Calculations on the (112̄0) facet of Se₃SiZn in R3c (9.7 Å thick film) with DFT-PBE (remark: doubtful: the cells may differ in a second way, such as a distortion that only some of them made, so their differences needn't come from the stated change) yield a surface energy per unit area of -0.5 J/m^2. With DFT-PBE, we obtain for the (100) facet of PdSi₂Ti in Pmn2₁ (7.8 Å thick film) a surface energy per unit area of 1.1 J/m^2.